tetragonal Ti₂NbCN₂ (space group I4mm) by PBE => near-Fermi-level density of states (DOS, window half-width ≈ 0.2 eV) 0.315 states/eV per atom
Ni (space group Fd-3m) by PBEsol => near-Fermi-level density of states (DOS, window half-width ≈ 0.2 eV) 1.990 states/eV per atom, DOS spin polarization near EF -60.70 %, largest local spin magnetic moment μ_spin 0.531 μB; vs experimental value: Ni (fcc, Fm-3m): ordered moment = 0.6 μB (for Ni, 0 K, neutron diffraction)
tetragonal YOs₂Si₂ (space group I4/mmm) by PBE => near-Fermi-level density of states (DOS, window half-width ≈ 0.2 eV) 0.592 states/eV per atom, intraband plasma frequency ωp (isotropic average) 4.686 eV, Drude ħω_p (ab-plane component) 4.269 eV, free-carrier plasma energy in the c direction 5.425 eV, directionally averaged resistivity–mean free path product 11.89 10⁻¹⁶ Ω m², basal-plane ρλ 14.02 10⁻¹⁶ Ω m²
trigonal TiVMoN₃ (space group P3m1) by PBE+SOC => near-Fermi-level density of states (DOS, window half-width ≈ 0.2 eV) 0.538 states/eV per atom
monoclinic CuIn₂Sn₂ (space group C2/c) by LDA (VWN) (remark: doubtful: the k-mesh, or the interpolation on it, may be too coarse) => near-Fermi-level density of states (DOS, window half-width ≈ 0.2 eV) 0.349 states/eV per atom
orthorhombic ordered Hf₀.₅Ti₀.₅Si (space group Pmn2₁) by PBE => near-Fermi-level density of states (DOS, window half-width ≈ 0.2 eV) 0.285 states/eV per atom
tetragonal SnCuO₂ (space group P4mm), at 4 gigapascals by LDA => near-Fermi-level density of states (DOS, window half-width ≈ 0.2 eV) 0.530 states/eV per atom, Fermi velocity averaged over the Fermi surface 3.350 10⁵ m/s
hexagonal NbSeTe (space group P6̄m2) by rev-vdW-DF2 => near-Fermi-level density of states (DOS, window half-width ≈ 0.2 eV) 1.097 states/eV per atom
orthorhombic KTiOSe (space group Pmm2) by PBEsol => near-Fermi-level density of states (DOS, window half-width ≈ 0.2 eV) 0.528 states/eV per atom, Fermi velocity averaged over the Fermi surface 1.960 10⁵ m/s, DOS spin polarization near EF 95.40 %, largest local spin magnetic moment μ_spin 0.570 μB
NbW2CN2 (space group P-6m2), -2.4% biaxial strain in the (0001) plane by SCAN => near-Fermi-level density of states (DOS, window half-width ≈ 0.2 eV) 0.266 states/eV per atom
NiCdSb3 (space group I4mm) by rVV10 (remark: doubtful) => near-Fermi-level density of states (DOS, window half-width ≈ 0.2 eV) 0.601 states/eV per atom
rhombohedral Ta₄MoC₅ (space group R3̄m) by BLYP => near-Fermi-level density of states (DOS, window half-width ≈ 0.2 eV) 0.366 states/eV per atom